Computed values

- YTaO4 (Imm2, No. 44): DFT (PBEsol) energy per atom referenced to the Pmn21 atomic arrangement 0.000 meV atom⁻¹
- ordered WS1.5Se0.5 (Pmm2, No. 25): DFT-LDA (remark: doubtful: it includes the strain energy of another functional's geometry) energy per atom referenced to the Pmn21 atomic arrangement 1.437 meV atom⁻¹
- ordered Sn0.5Ge0.5S (Pmc21, No. 26): PET-OMat-S (machine-learned potential) (remark: doubtful: it includes the strain energy of another functional's geometry) energy per atom referenced to the Pmn21 atomic arrangement -4.767 meV atom⁻¹
- ordered Ge0.5Si0.5O2 (P21/c, No. 14): SevenNet-l3i5 (machine-learned potential) energy per atom referenced to the Pmn21 atomic arrangement -8.778 meV atom⁻¹
- ordered In0.5Ga0.5P (Fdd2, No. 43): GFN1-xTB (tight binding) energy per atom referenced to the Pmn21 atomic arrangement -7.261 meV atom⁻¹
- Ge2SSe (Cc): PW91 (remark: doubtful: it includes the strain energy of another functional's geometry) energy per atom referenced to the Pmn21 atomic arrangement -1.243 meV atom⁻¹
- ordered WS0.5Se1.5 (Pmm2, No. 25): GFN1-xTB (tight binding) energy per atom referenced to the Pmn21 atomic arrangement 1.253 meV atom⁻¹
- LiGaS2 (Cm, No. 8): DFT (PBEsol) energy per atom referenced to the Pmn21 atomic arrangement 29.45 meV atom⁻¹
- InGaAs2 (Fdd2): hybrid DFT (HSE06) (remark: doubtful: it includes the strain energy of another functional's geometry) energy per atom referenced to the Pmn21 atomic arrangement -7.788 meV atom⁻¹